DFT results

compound & space group & case & functional & result \\
\hline
Ba$_{3}$Ge$_{4}$ & No. 71 & at 6 GPa & r²SCAN & a-axis length 4.111 Å; b 4.866 Å; cell length c 18.94 Å; volumetric mass density 6.157 g/cc; mean nearest-neighbour (NN) spacing 2.849 Å; minimum first-shell distance around Ge 2.477 Å \\
Mg$_{2}$ZrPbO$_{6}$ & No. 146 & +1% biaxial strain in the (0001) plane & GGA-PBEsol & strain-induced change in total energy 2.019 meV atom⁻¹; average in-plane stress (tensile positive) 2.980 GPa \\
NbMn$_{2}$Ga & No. 225 & spins ferromagnetic & HSE12 & calculated band gap 0.00 eV \\
Cr2C & Fddd & - & GGA-PBEsol & atomic volume 8.7 A^3/atom \\